Calculated properties

formula & space group & theory & net spin moment [Bohr magnetons per atom] \\
\hline
AgSbTe$_2$ & P4/mmm & r2SCAN+rVV10 & 0.0 \\